Simulation summary

| Compound | Case | Theory | Remark | Isotropic C-13 hyperfine coupling of the atom with the most spin (charge state +2) [MHz] |
|---|---|---|---|---|
| a C vacancy with added 3 H near the interface of SiO2 on the polar faces of 4H-SiC | 3.8 Å into the 4H-SiC from interface 1, the Si face, (0001), of 4H-SiC against SiO2 | HSE06 | one site in one model; this method missed its lab check | 70.6 |